Simulation summary

When Lu3Cu4Ge4 (Immm) (r2SCAN structure, axes a < b < c) is calculated with GGA-PBEsol, the ballistic conductance per unit area across the (111) plane is 0.306 ×10¹⁵ S/m².
We ran r2SCAN meta-GGA on an unsupported (001) film with a thickness of 0.78 nm, made of MoSi2 (molybdenum disilicide) (I4/mmm, No. 139) (conduction along [010] at 300 K, partitioned by atomic-sphere projection weights, slab of 6 atomic layers cleaved to leave Si 1.29 Å above the underlying Mo plane on each face, ordered array of 9.7 H adatoms per nm² on the upper face) and found that its G_ads/G_total (ballistic, adsorbed H) is 0.6 %, its proportion of the total ballistic conductance G_bal in atomic plane 1 from the top (a plane of silicon) is 3.2 %, its proportion of the total ballistic conductance G_bal in atomic plane 2 from the top (a plane of molybdenum) is 45.1 %, its proportion of the total ballistic conductance G_bal in atomic plane 3 from the top (a plane of silicon) is 1.9 %, its proportion of the total ballistic conductance G_bal in atomic plane 4 from the top (a plane of silicon) is 2.6 % and its proportion of the total ballistic conductance G_bal in atomic plane 5 from the top (a plane of molybdenum) is 37.3 %.
We ran r2SCAN with half a core hole on an O atom (of a hydroxyl; neighbours In at 2.25 Å (which has 5 O), In at 2.30 Å (6 O), In at 2.35 Å (6 O); H at 0.996 Å; 1.0 Å from the defect) at interstitial H (charge +1; as a hydroxyl; nearest metals In at 2.6 Å, In at 2.6 Å, In at 2.9 Å, In at 3.0 Å and In at 3.2 Å) in amorphous In2O3 (broadening width 1 eV, energies corrected to reproduce the experimental peak in ZnO) (remark: not checked against measurements; a learned potential made the glass) and found that its X-ray absorption cross-section σ at O K-edge peak 1 of 2 is 0.80 Mb and its O K-edge absorption cross section at the 2nd of 2 peaks is 1.43 Mb.
We ran r2SCAN meta-GGA on a tellurium-for-oxygen substitution in monoclinic hafnia (O site with 4 Hf ligands, mean bond length 2.20 Å, net spin moment 1 μB when the charge is +3 and 0 μB when it is +2, metastable geometry at charge +2) (remark: it has rearranged away from the named sites; one charge is never the lowest (negative U); the host also self-traps holes; such energies were too low in their lab check) and found that its vertical emission energy for radiative hole capture at charge state +2 is 0.58 eV and its vertical excitation energy from the VBM to the defect level, initial charge state +3 is 2.91 eV.
When RhI3 on Si-terminated RhSi(011) in the MnP structure, indexed with b < a < c is calculated with rev-vdW-DF2, the smallest bond length between Rh of the adsorbate and Si of the surface is 2.38 Å, the shortest bond from adsorbate Rh to surface Rh is 2.81 Å, the smallest bond length between I of the adsorbate and Rh of the surface is 2.79 Å and the longest Rh–I bond in the adsorbed species is 2.74 Å.
When S_Ga defect in a free-standing GaS monolayer is calculated with r2SCAN+rVV10 (remark: such values missed their lab check), the donor level (0/+) above E_v is 0.27 eV, the donor level (0/+) below E_c is 2.53 eV, the vacuum-referenced (+1/0) charge transition level is -6.22 eV, the acceptor level (-/0) above E_v is 0.96 eV, the acceptor level (-/0) below E_c is 1.85 eV and the vacuum-referenced (0/-1) charge transition level is -5.54 eV.
When the TaCl5·(CH3)2NNH2 adduct preceding gas-phase protolysis to Ta(CH3N(CH3)NH)Cl4 and HCl (2S+1 = 1) is calculated with ωB97X-D3(BJ), the d(H–Cl) for the bond formed by the reaction is 2.64 Å and the MBO(H–Cl) for the bond formed during the reaction is 0.00.
We ran r2SCAN+rVV10 on polar orthorhombic (Pca21) ZrO2 with Al on 6.25% of the cation sites, Ce on 3.12% of the cation sites and compensating vacancies on 1.56% of the O sites (stress-free, one quasi-random Zr29Al2CeO63 cell) (remark: not checked against measurements) and found that its mean optical dielectric constant is 5.02.
When MoCl5 adsorbed on a full inhibitor layer of aniline (bound by aniline + OH* → C6H6N* + H2O; 3.9 per nm²), less one molecule per cell, on amorphous Ta2O5 with 4.7 OH per nm² (1.27 nm² cell) is calculated with r2SCAN+rVV10 (remark: not checked against measurements; one patch of a glass that a learned potential made; the adsorbed precursor is ionized, so this holds only at about one per cell; the slab has a lower form), the molecular adsorption energy (negative if bound) is -1.09 eV.
When the reaction SiH2Cl2(g) → SiHCl2* + H* (dissociative adsorption) at the two atoms of one dimer (bare Ge and bare Ge) on clean 2×1 surface of pseudomorphic Si0.5Ge0.5(001) with the Si in-plane lattice parameter (in-plane strain −2.0%) (A = 2.36 nm² per surface cell) is calculated with transition-state theory on rev-vdW-DF2//r2SCAN+rVV10 (remark: r2SCAN+rVV10 missed its lab check on barriers; one random arrangement of the alloy), the log10 k_ads→TS (k in s⁻¹) at 800 °C is 8.8 and the log10 k_ads→TS (k in s⁻¹) at 1000 °C is 9.3.
We ran PBEsol + Boltzmann transport with a constant relaxation time on YNiAl2 (Cmcm, No. 63) (after r2SCAN structural relaxation, unit cell with a < c < b) (remark: the same calculation in r2SCAN missed its lab check on Hall coefficients for a constant mean free path; a component's sign depends on the scattering that is assumed; so anisotropic that a polycrystal's value can lie far from the mean) and found that its ordinary R_H at 295 K (H ∥ a, low-field limit, negative if electron-like) is -0.015 ×10⁻¹⁰ m³/C, its weak-field ordinary Hall coefficient at 295 K with the magnetic field along the b axis is 2.91 ×10⁻¹⁰ m³/C, its ordinary Hall resistivity per unit field ρ_H/B at 295 K for weak B along c (negative for electron-like conduction) is 3.66 ×10⁻¹⁰ m³/C and its ordinary R_H at 295 K (low-field limit, directional average, negative if electron-like) is 2.19 ×10⁻¹⁰ m³/C.
When the gas-phase unimolecular decomposition of the TaCl3I cation to TaCl3 + I⁺ is calculated with ωB97M-V//ωB97X-D3(BJ) (remark: not checked against measurements; includes a large, rough spin-orbit shift; a ground state's spin is unsure; spin-contaminated), the energy change on dissociation at 0 K is 5.91 eV.
We ran ωB97X-D3(BJ) on gaseous LaBr3⁺ (doublet, cation of: lanthanum tribromide) and found that its harmonic frequency 1 of 6 (lowest to highest) is 33 1/cm, its harmonic frequency 2 of 6 (lowest to highest) is 41 1/cm, its harmonic frequency 3 of 6 (lowest to highest) is 145 1/cm, its harmonic frequency 4 of 6 (lowest to highest) is 172 1/cm, its harmonic frequency 5 of 6 (lowest to highest) is 244 1/cm and its harmonic frequency 6 of 6 (lowest to highest) is 283 1/cm.
We ran r2SCAN meta-GGA on a Ga atom (bonded to 4 O; 3.17 Å from the defect) at interstitial H (charge -1; as H on metal; nearest metals Ga at 1.7 Å, Zn at 1.8 Å, Zn at 2.7 Å, Ga at 3.0 Å and Ga at 3.1 Å) in In-Ga-Zn oxide (amorphous, 2:2:1 metal atomic ratio) (remark: such values missed their lab check; a learned potential made the glass; usually not the lowest form at this charge) and found that its ⁷¹Ga quadrupolar coupling constant C_Q is -14.8 MHz and its electric field gradient asymmetry parameter is 0.60.
When the aqueous conversion of [WO(C6H6O7)(OH)2] (distorted octahedral, singlet, ligand bound by 1 alcohol O and 2 carboxyl O, protonated at carboxyl O ×2) to [WO(C6H6O7)(OH)2(H2O)] (octahedral, singlet, ligand bound by 1 alcohol O and 1 carboxyl O, protonated at carboxyl O ×2) (balanced by liquid water; ligand, in any protonation state: citrate) is calculated with LC-ωPBE-D3(BJ)/SMD//B3LYP-D4 with no outer waters (remark: not checked against measurements), the ΔG°(25 °C) is 25.9 kJ mol⁻¹.
We ran r2SCAN meta-GGA on LiIrIn2 (Fm-3m, No. 225) (remark: not checked against measurements) and found that its ballistic conductance per unit area across the (001) plane is 0.780 ×10¹⁵ S/m², its ballistic conductance per unit area across the (110) plane is 0.759 ×10¹⁵ S/m², its ballistic conductance per unit area across the (111) plane is 0.771 ×10¹⁵ S/m² and its orientation-averaged ballistic conductance per unit area is 0.770 ×10¹⁵ S/m².
When an isolated pair of neutral Sn and La atoms (lowest electronic state found, head-on collision, by centre-of-mass energy) is calculated with scalar-relativistic MP2 (remark: not checked against measurements), the distance of closest approach r_0 at E = 100 eV is 1.289 Å, the distance of closest approach r_0 at E = 300 eV is 1.009 Å, the distance of closest approach r_0 at E = 1000 eV is 0.741 Å and the distance of closest approach r_0 at E = 3000 eV is 0.534 Å.
We ran optB86b-vdW on an R-type MoSe2 homobilayer switching from AbA BcB to AbA CaC stacking by interlayer sliding (compressive normal stress of 8 GPa across the layers, letters run bottom to top, capital letters denote anions) (remark: not checked against measurements; sensitive to the choice of valence shells) and found that its interlayer slip barrier is 66.76 meV per unit cell, its E_barrier/A for interlayer sliding is 7.117 meV Å⁻² and its critical shear stress for interlayer sliding is 1872 MPa.
We ran r2SCAN on r2SCAN+rVV10 geometries on reacted trisilylamine (split into H3NSi3 (on Rh) and 6 × H (on Rh)) on clean Rh(111) (coverage = 1.01/nm2) (remark: other products may be lower) and found that its work function with the adsorbate present is 4.83 eV.
We ran r2SCAN meta-GGA on a hydrogen-for-nitrogen substitution in cubic zirconium mononitride (remark: not checked against measurements) and found that its Ω_rel is 0.0 Å3, its biaxial strain coefficient of the formation energy, (001) plane, tensile strain positive is 0 meV/% and its strain derivative of the defect formation energy under uniaxial tension along [100] is 0 meV/%.
We ran ωB97M-V/SMD//B3LYP-D4 on aqueous Si–N bond cleavage by OH⁻ at a SiH-NH corner site of the Si4(NH)6 cage model of silicon nitride (other corners H-terminated) (plus 3 explicit H2O, etchant conc. 1 M, proceeding associatively) (remark: this method missed its lab check; the change with temperature is unreliable; ωB97M-V's Si-N barriers are far below those from measured etch rates) and found that its Gibbs free energy barrier at 80 °C (largest rise from the reactants or any preceding minimum) is 56.6 kJ mol⁻¹ and its common logarithm of the transition-state theory (TST) rate per bond per second in 1 molar etchant at 80 °C is 4.5.
We ran HSE06 hybrid DFT on a substitutional hafnium impurity in Si (silicon) and found that its lowest stable charge state is 0.00 e.
We ran PBEsol + Landauer transport on the Σ3 (77-5)/(-1 -1 11)[1-10] asymmetric tilt grain boundary in fcc Au (remark: the same calculation in r2SCAN missed its lab check) and found that its AR is 0.224 fΩ m², its mean electron reflection probability for incidence from the (77-5) grain is 15.1 %, its mean electron reflection probability for incidence from the (-1 -1 11) grain is 17.1 % and its Landauer conductance per unit cross-sectional area is 0.7217 ×10¹⁵ S/m².
When an isolated pair of neutral P atoms (lowest electronic state found, relative to the separate atoms) is calculated with scalar-relativistic ωB97M-V (remark: not checked against measurements), the interaction energy at a separation of 0.4 Å is 1108.3 eV, the interaction energy at a separation of 0.45 Å is 812.2 eV, the interaction energy at a separation of 0.5 Å is 598.5 eV, the interaction energy at a separation of 0.6 Å is 342.9 eV, the interaction energy at a separation of 0.7 Å is 210.7 eV and the interaction energy at a separation of 0.8 Å is 136.5 eV.